r2SCAN+D3(BJ) predicts that Nb2PdS4Te2 (C2/m) has an electronic density of states near the Fermi level (within about 0.4 eV) of 0.218 states/eV per atom and a highest Gamma-point phonon wavenumber of the calculated cell of 370.7 1/cm.

HSE predicts that C3GeSi3Sn5 (Cm) (biaxial ε∥ = +2%, (010) plane) has an electronic density of states near the Fermi level (within about 0.4 eV) of 0.063 states/eV per atom, an elastic strain energy of 10.11 meV/atom and an average of the two in-plane principal stresses (tension taken as positive) of 3.865 GPa.

WC gives Al4NiPt (P4/mmm) an electronic density of states near the Fermi level (within about 0.4 eV) of 0.415 states/eV per atom.

GGA-PBEsol gives AlSnSeS (Ima2) an electronic density of states near the Fermi level (within about 0.4 eV) of 0.293 states/eV per atom, a highest Gamma-point phonon wavenumber of the calculated cell of 456.1 1/cm and an energy of mixing ΔE_mix (reference states: AlSnS2 and AlSnSe2, both in space group I4/mcm) of -0.264 meV/atom.

r2SCAN+SOC gives CGe13 (I-4m2) (biaxial ε∥ = +2%, (001) plane) an electronic density of states near the Fermi level (within about 0.4 eV) of 0.085 states/eV per atom.

rVV10 predicts that S2Se6Te2Ti5 (P3m1) has an electronic density of states near the Fermi level (within about 0.4 eV) of 0.483 states/eV per atom.

MS1 predicts that Ge4Hf3Sb4Zr (I4mm) (under an applied pressure of 4 GPa) has an electronic density of states near the Fermi level (within about 0.4 eV) of 0.322 states/eV per atom.

GGA-PBEsol predicts that CuLa3Ni (Cmcm) has an electronic density of states near the Fermi level (within about 0.4 eV) of 1.134 states/eV per atom and a highest Gamma-point phonon wavenumber of the calculated cell of 125.4 1/cm.

LDA gives O12SbY6 (R-3) an electronic density of states near the Fermi level (within about 0.4 eV) of 0.513 states/eV per atom.

WC predicts that ordered Si0.5Sn0.5 (I213) has an electronic density of states near the Fermi level (within about 0.4 eV) of 0.386 states/eV per atom.

r2SCAN+SOC gives CoLa2NiO6 (R-3) (remark: doubtful: the run may have ended in a false, metastable or unconverged electronic or spin state) an electronic density of states near the Fermi level (within about 0.4 eV) of 0.481 states/eV per atom, a maximum local spin moment of 1.464 Bohr magnetons, a maximum absolute site-resolved orbital moment m_orb of 0.164 Bohr magnetons and an energy of mixing ΔE_mix (reference states: LaNiO3 and LaCoO3, both in space group R-3c) of 9.604 meV/atom.

HSE06+D3(BJ) gives GeIr2Se8Sn (P-1) an electronic density of states near the Fermi level (within about 0.4 eV) of 0.427 states/eV per atom.

LDA gives Ag10AuPt (Fmmm) an electronic density of states near the Fermi level (within about 0.4 eV) of 0.285 states/eV per atom.

PBEsol+SOC predicts that CoV (Pm-3m) has an electronic density of states near the Fermi level (within about 0.4 eV) of 1.228 states/eV per atom, a maximum local spin moment of 1.209 Bohr magnetons and a maximum absolute site-resolved orbital moment m_orb of 0.040 Bohr magnetons.

HSE predicts that HfMoS8Sn2 (C2/m) (under an applied pressure of 2 GPa) has an electronic density of states near the Fermi level (within about 0.4 eV) of 0.220 states/eV per atom.

r²SCAN gives Al3Ga5N7Sb (P3m1) an electronic density of states near the Fermi level (within about 0.4 eV) of 0.068 states/eV per atom.

LDA (VWN) predicts that Co2Mg6Ni3Rh (Immm) has an electronic density of states near the Fermi level (within about 0.4 eV) of 0.935 states/eV per atom.

MS-B86bl predicts that Hf2Ir6Pt3Zr (C2/m) (biaxial ε∥ = -0.75%, (001) plane) has an electronic density of states near the Fermi level (within about 0.4 eV) of 0.461 states/eV per atom, an elastic strain energy of 3.675 meV/atom and an average of the two in-plane principal stresses (tension taken as positive) of -5.146 GPa.

BEEF-vdW gives AgCoNbNi3 (R3m) an electronic density of states near the Fermi level (within about 0.4 eV) of 0.978 states/eV per atom and an energy of mixing ΔE_mix (reference states: NbAgCo4 and NbAgNi4, both in space group F-43m) of 14.74 meV/atom.

HSE03 gives CrRh2Sn (I4/mmm) an electronic density of states near the Fermi level (within about 0.4 eV) of 0.365 states/eV per atom and a maximum local spin moment of 3.506 Bohr magnetons.

GGA-PBEsol predicts that PdPt7Si4 (I-42m) has an electronic density of states near the Fermi level (within about 0.4 eV) of 0.279 states/eV per atom.

r²SCAN predicts that Al2Nb2VW (C2/m) has an electronic density of states near the Fermi level (within about 0.4 eV) of 0.712 states/eV per atom, a highest Gamma-point phonon wavenumber of the calculated cell of 518.0 1/cm and an energy of mixing ΔE_mix (reference states: NbVAl and NbWAl, both in space group Imma) of -15.53 meV/atom.

HISS+SOC gives Ni3Sn (I4/mmm) an electronic density of states near the Fermi level (within about 0.4 eV) of 0.362 states/eV per atom.

GGA-PBEsol predicts that Fe2InTi (Fm-3m) has an electronic density of states near the Fermi level (within about 0.4 eV) of 0.945 states/eV per atom, a spin polarization near EF of -55.05 % and a maximum local spin moment of 0.655 Bohr magnetons.

AM05 predicts that FeMn3Ni2 (P4/mmm) has an electronic density of states near the Fermi level (within about 0.4 eV) of 1.080 states/eV per atom, a spin polarization near EF of 16.00 % and a maximum local spin moment of 3.318 Bohr magnetons.

LAK predicts that HfIn2Sc4Zr (I4/mmm) has an electronic density of states near the Fermi level (within about 0.4 eV) of 0.868 states/eV per atom.

LDA predicts that Co4GaSn3 (Pmmm) has an electronic density of states near the Fermi level (within about 0.4 eV) of 0.659 states/eV per atom, a spin polarization near EF of -36.53 % and a maximum local spin moment of 0.771 Bohr magnetons.

optPBE-vdW predicts that IrMoNiW (Fmmm) has an electronic density of states near the Fermi level (within about 0.4 eV) of 0.766 states/eV per atom and an energy of mixing ΔE_mix (reference states: Mo2IrNi and W2IrNi, both in space group Pmmm) of -2.806 meV/atom.

HSE gives ZrTi3N2 (Amm2) an electronic density of states near the Fermi level (within about 0.4 eV) of 0.358 states/eV per atom, a highest Gamma-point phonon wavenumber of the calculated cell of 620.1 1/cm and an energy of mixing ΔE_mix (reference states: Zr2N and Ti2N, both in space group Pnnm) of 47.18 meV/atom.

MS-B86bl predicts that Cd3Se2Sn3Te4 (C2/m) has an electronic density of states near the Fermi level (within about 0.4 eV) of 0.205 states/eV per atom.

GGA-PBEsol predicts that Ge4Ti4VZr3 (I-42m) has an electronic density of states near the Fermi level (within about 0.4 eV) of 0.813 states/eV per atom and a highest Gamma-point phonon wavenumber of the calculated cell of 286.9 1/cm.

GGA-PBEsol gives La5O12Ta2 (C2/m) (remark: doubtful: a missing or small moment may come from starting with too little spin, or none) an electronic density of states near the Fermi level (within about 0.4 eV) of 0.091 states/eV per atom.